First-principles data

DFT-HSE06 predicts that NiPtAg2O4 (P2/m) has a V/N of 12.8 Å³/atom.
DD-r2SCANH gives ZnN6 (P21/c) (+1.5% uniaxial strain along [010], other dimensions held) a theoretical smallest direct gap of 7.058 eV.
rVV10 predicts that HfRuI6 (P-31m) has a bulk modulus B0 of 17 GPa.
DD-RSH-CAM predicts that SnO2 (tin dioxide) (Ibam) (at 6 GPa) has a theoretical smallest direct gap of 3.662 eV. Experimentally, SnO2 (P42/mnm) has a band gap of 3.6 eV (n-type).
DFT-r2SCAN gives Zr2Sb (P4/nmm) a density of states within about 0.4 eV of the Fermi energy of 0.635 states/eV per atom and a highest zone-center phonon frequency of the computed cell of 274.1 cm-1.
DFT (LDA) predicts that FeNiP (P-62m) has a density of states within about 0.2 eV of the Fermi energy of 0.711 states/eV per atom, a DOS spin polarization near EF of -67.30 % and a largest single-site spin moment (m_max) of 1.332 μB.
DFT (LDA) gives Cu2FeSiS4 (I-42m) (remark: not the ground state) a magnetic moment per atom of 0.50 Bohr magnetons per atom.
DFT-PBEsol gives Ba2Ra4As3I3 (P-1) an isotropic aggregate VS of 1.517 km/s and a Debye temperature (elastic) of 143.9 K.
MACE-MPA-0 (machine-learned potential) predicts that Mg2SbAsO6 (Cmcm) has a bulk modulus B0 of 78 GPa.
DFT-r2SCAN gives CaMg2NBi (P4/mmm) a V/N of 19.1 Å³/atom.
DFT-r2SCAN predicts that KMg2Cd2Sb3 (R-3m) has a theoretical smallest direct gap of 0.596 eV.
PET-OMat-S (machine-learned potential) predicts that Sr3Cu2AgAs3 (R32) has a formation enthalpy of -0.76 eV/atom.